Calculated properties

According to r2SCAN+U, MnHfO3 (space group R-3) (temperature: 300 K) has a frequency below which phonons contribute 50% of κL of 50 cm-1 and a frequency below which phonons contribute 90% of κL of 165 cm-1.

At the r2SCAN+rVV10 level, Pt2Se3S (space group P-3m1) (temperature: 300 K) shows a frequency below which phonons contribute 50% of κL of 58 cm-1 and a frequency below which phonons contribute 90% of κL of 115 cm-1.

According to r²SCAN, MgSeO3 (space group Pnma) (temperature: 300 K) has a frequency below which phonons contribute 50% of κL of 81 cm-1 and a frequency below which phonons contribute 90% of κL of 229 cm-1.

At the r²SCAN level, Bi2MgZrO6 (space group R3) (temperature: 300 K) shows a frequency below which phonons contribute 50% of κL of 40 cm-1 and a frequency below which phonons contribute 90% of κL of 157 cm-1.